We ran r2SCAN meta-GGA on SrAg2CuF6 (space group P21/c) and found that its nearest neighbours (Cu–F) is 1.91 Å, its nearest neighbours (Ag–F) is 2.36 Å and its nearest neighbours (Sr–F) is 2.40 Å.
We ran r2SCAN meta-GGA on MgCu5Ga2 intermetallic (space group #123) and found that its nearest neighbours (Cu–Cu) is 2.51 Å, its nearest neighbours (Cu–Ga) is 2.51 Å and its nearest neighbours (Mg–Cu) is 2.62 Å.
We ran r2SCAN meta-GGA on Sr2TlSbO6 (space group #14) and found that its nearest neighbours (Sb–O) is 1.99 Å, its nearest neighbours (Tl–O) is 2.25 Å and its nearest neighbours (Sr–O) is 2.50 Å.
We ran r²SCAN+rVV10 on La2HCl3 (space group #12) and found that its nearest neighbours (La–H) is 2.42 Å and its nearest neighbours (La–Cl) is 2.88 Å.
When Ba12Pd6Ag intermetallic (space group #204) is calculated with r2SCAN meta-GGA, the nearest neighbours (Pd–Pd) is 2.75 Å, the nearest neighbours (Ba–Pd) is 3.13 Å and the nearest neighbours (Ba–Ag) is 4.18 Å.
When UBr3Cl (space group C2/m) is calculated with r²SCAN+rVV10, the nearest neighbours (U–Br) is 2.65 Å and the nearest neighbours (U–Cl) is 2.67 Å.
We ran r2SCAN meta-GGA on Ca10P6O24S (space group #147) and found that its nearest neighbours (P–O) is 1.54 Å, its nearest neighbours (Ca–O) is 2.32 Å and its nearest neighbours (Ca–S) is 2.91 Å.
We ran r2SCAN meta-GGA on Sc3MgIn2 intermetallic (space group #12) and found that its nearest neighbours (Sc–In) is 2.99 Å and its nearest neighbours (Sc–Mg) is 3.07 Å.
When Ir6Ga3Sn2B2 (iridium gallium tin boride) (space group #189) is calculated with r2SCAN meta-GGA, the nearest neighbours (Ir–B) is 2.18 Å, the nearest neighbours (Ir–Ga) is 2.56 Å and the nearest neighbours (Ir–Sn) is 2.76 Å.
When TiVCu4In2 (space group P4/mmm) is calculated with r2SCAN meta-GGA, the nearest neighbours (Cu–In) is 2.66 Å, the nearest neighbours (Ti–Cu) is 2.66 Å and the nearest neighbours (V–Cu) is 2.70 Å.
We ran r2SCAN meta-GGA on BaPbOsO6 (barium lead osmium oxide) (space group #149) and found that its nearest neighbours (Os–O) is 1.87 Å, its nearest neighbours (Pb–O) is 2.34 Å and its nearest neighbours (Ba–O) is 2.69 Å.
When C12H10O16Tb2 (space group #2) is calculated with r²SCAN+rVV10, the nearest neighbours (H–O) is 0.97 Å, the nearest neighbours (H–C) is 1.09 Å, the nearest neighbours (C–O) is 1.24 Å, the nearest neighbours (C–C) is 1.39 Å and the nearest neighbours (Tb–O) is 2.30 Å.
When HfAgTeO6 (space group #15) is calculated with r2SCAN meta-GGA, the nearest neighbours (Te–O) is 1.90 Å, the nearest neighbours (Hf–O) is 2.03 Å and the nearest neighbours (Ag–O) is 2.16 Å.
We ran r2SCAN meta-GGA on UScPt6 intermetallic (space group #123) and found that its nearest neighbours (Pt–Pt) is 2.83 Å, its nearest neighbours (Sc–Pt) is 2.86 Å and its nearest neighbours (U–Pt) is 2.87 Å.
When Rb3GdI6 (space group C2) is calculated with r²SCAN+rVV10, the nearest neighbours (Gd–I) is 3.07 Å and the nearest neighbours (Rb–I) is 3.58 Å.
When RaSi2O2N2 (space group #60) is calculated with r2SCAN meta-GGA, the nearest neighbours (Si–O) is 1.61 Å, the nearest neighbours (Si–N) is 1.74 Å and the nearest neighbours (Ra–O) is 2.81 Å.
We ran r2SCAN meta-GGA on Fe9Ir3B4 (iron iridium boride) (space group #6) and found that its nearest neighbours (Fe–B) is 2.09 Å and its nearest neighbours (Ir–B) is 2.12 Å.
When Zr10MnSb5 (zirconium manganese antimonide) (space group #97) is calculated with r2SCAN meta-GGA, the nearest neighbours (Mn–Sb) is 2.79 Å, the nearest neighbours (Zr–Zr) is 2.79 Å, the nearest neighbours (Zr–Mn) is 2.92 Å and the nearest neighbours (Zr–Sb) is 2.93 Å.
We ran r2SCAN meta-GGA on PdAu5In2 (space group Pbam) and found that its nearest neighbours (Pd–In) is 2.86 Å, its nearest neighbours (Au–In) is 2.88 Å and its nearest neighbours (Au–Au) is 2.91 Å.
When BaV2O14H2Se4 (space group #14) is calculated with r²SCAN+U, the nearest neighbours (H–O) is 1.00 Å, the nearest neighbours (V–O) is 1.61 Å, the nearest neighbours (Se–O) is 1.69 Å and the nearest neighbours (Ba–O) is 2.82 Å.
When Fe2CoZnC (iron cobalt zinc carbide) (space group #12) is calculated with r2SCAN meta-GGA, the nearest neighbours (Co–C) is 1.89 Å, the nearest neighbours (Fe–C) is 1.91 Å and the nearest neighbours (Co–Zn) is 2.64 Å.
When Ag2HgSI2 (space group Cmc21) is calculated with r²SCAN+rVV10, the nearest neighbours (Hg–S) is 2.37 Å, the nearest neighbours (Ag–S) is 2.55 Å and the nearest neighbours (Ag–I) is 2.79 Å.
We ran r²SCAN+rVV10 on RbOs2O8 (rubidium osmium oxide) (space group #2) and found that its nearest neighbours (Os–O) is 1.72 Å and its nearest neighbours (Rb–O) is 2.88 Å.
When Ni2VGa (space group P4/mmm) is calculated with r2SCAN meta-GGA, the nearest neighbours (Ni–Ga) is 2.49 Å and the nearest neighbours (Ni–V) is 2.56 Å.
When MgLi2SiSe4 (space group #31) is calculated with r2SCAN meta-GGA, the nearest neighbours (Si–Se) is 2.27 Å, the nearest neighbours (Li–Se) is 2.51 Å and the nearest neighbours (Mg–Se) is 2.56 Å.
When RaB12H12 (space group P31c) is calculated with r2SCAN meta-GGA, the nearest neighbours (B–H) is 1.20 Å and the nearest neighbours (Ra–H) is 2.81 Å.
When C7H6K3N3O4PbS3 (space group #11) is calculated with r²SCAN+rVV10, the nearest neighbours (C–H) is 1.09 Å, the nearest neighbours (C–N) is 1.17 Å, the nearest neighbours (C–O) is 1.26 Å, the nearest neighbours (C–S) is 1.61 Å, the nearest neighbours (Pb–O) is 2.43 Å and the nearest neighbours (K–O) is 2.68 Å.
When MoWTeS3 (space group #156) is calculated with r²SCAN+rVV10, the nearest neighbours (Mo–S) is 2.42 Å, the nearest neighbours (W–S) is 2.43 Å and the nearest neighbours (Mo–Te) is 2.68 Å.
When MnCrVS4 (manganese chromium vanadium sulfide) (space group #8) is calculated with r2SCAN meta-GGA, the nearest neighbours (Cr–S) is 2.37 Å, the nearest neighbours (Mn–S) is 2.37 Å and the nearest neighbours (V–S) is 2.42 Å.
When Zr6CoZn2 (space group P-62m) is calculated with r2SCAN meta-GGA, the nearest neighbours (Zr–Co) is 2.55 Å and the nearest neighbours (Zr–Zn) is 2.91 Å.
We ran r²SCAN+rVV10 on KAcTe4 (potassium actinium telluride) (space group #125) and found that its nearest neighbours (Te–Te) is 2.79 Å, its nearest neighbours (Ac–Te) is 3.42 Å and its nearest neighbours (K–Te) is 3.63 Å.
When LiSr2Ge3 (space group Fddd) is calculated with r2SCAN meta-GGA, the nearest neighbours (Ge–Ge) is 2.49 Å, the nearest neighbours (Li–Ge) is 2.51 Å and the nearest neighbours (Sr–Ge) is 3.31 Å.